DFT results

We ran rVV10 on monoclinic VSnAs<sub>2</sub>Cl<sub>2</sub> (P2/m, #10) and found that its minimum first-shell coordination distance d<sub>min</sub> of As is 2.444 Å and its maximum distance from As to its first-shell neighbors is 2.542 Å.
We ran GGA-PBE on monoclinic Nb<sub>2</sub>AsP (Pc, #7) and found that its minimum first-shell coordination distance d<sub>min</sub> of As is 2.585 Å and its maximum distance from As to its first-shell neighbors is 2.612 Å.
We ran GGA-PBEsol on monoclinic MnVAs<sub>2</sub>Br<sub>2</sub> (Pm, #6) and found that its minimum first-shell coordination distance d<sub>min</sub> of As is 2.373 Å and its maximum distance from As to its first-shell neighbors is 2.422 Å.
When monoclinic Zn2AsBr (P2) is calculated with PBE+D3(BJ), the minimum first-shell coordination distance d<sub>min</sub> of As is 2.374 Å and the maximum distance from As to its first-shell neighbors is 2.532 Å.